Simulation summary

magnesium tin nitride [P3m1, trigonal]
functional: PBE+D3(BJ)
formation energy per atom: -0.3 eV per atom